When Os on Al's site in wurtzite AlN (space group P63mc) (charge +3, spin 1, about C3v symmetry, nucleus: Al with 4 N at 1.84 to 2.03 Å, 3.1 Å from the atom with the most spin, mean of 3 alike) is calculated with HSE (remark: the isotropic part lacks core polarization), the ²⁷Al Fermi contact coupling A_iso is 8.79 MHz and the b(²⁷Al) = (A∥ − A_iso)/2 is 1.75 MHz. We ran HSE on the Mg_Al–F_O pair in α-Al2O3 (charge +1, spin 1/2, about C1 symmetry, nucleus: Al with 6 O at 1.83 to 1.98 Å, 1.88 Å from the atom with the most spin) (remark: HSE06, which gave the structure, may spread the hole too far; the isotropic part lacks core polarization) and found that its ²⁷Al Fermi contact coupling A_iso is -22.0 MHz and its b(²⁷Al) = (A∥ − A_iso)/2 is 0.90 MHz.